Calculated properties

Within RPA@r2SCAN, tetragonal intermetallic Nb2Mo5W (I4/mmm) is found to have an enthalpy of mixing ΔH_mix from the P4/mmm end members NbW3 and NbMo3 of -2.626 meV atom⁻¹.

Within RPA@r2SCAN, tetragonal intermetallic NbMo2W (P4/mmm) is found to have an enthalpy of mixing ΔH_mix from the P4/mmm end members NbW3 and NbMo3 of -17.37 meV atom⁻¹.